Computed values

crystal & space group & system & method & remark & density of states within about 0.2 eV of the Fermi level [states/eV per atom] \\
\hline
Ta₃Nb₅(110) & P4/mmm & 4.6 Å film & r2SCAN+D3(BJ)-ATM & - & 1.024 \\
MgGa₅ & C2/m & - & TASK & - & 0.304 \\
Ni3InBi & P-6m2 & (11-20) surface, 6.4 Å film & DFT-LDA & - & 0.890 \\
La3Zn2 & I4/mmm & (110) surface, 7.9 Å film & DFT-LDA & doubtful & 0.910 \\
Pt₂Ni₃Al₅(101) & P4/mmm & 5.8 Å film & HSE06 hybrid DFT & doubtful & 0.357 \\
Zr₃Al₂(100) & P4₂/mnm & 7.6 Å film & DFT (PBEsol) & - & 1.262 \\
YZr₂Ga(110) & Cmcm & 12.5 Å film & r2SCAN meta-GGA & - & 1.019 \\
NiNb₂S₄Se₂ & C2/m & - & DFT (PBEsol) & - & 0.195 \\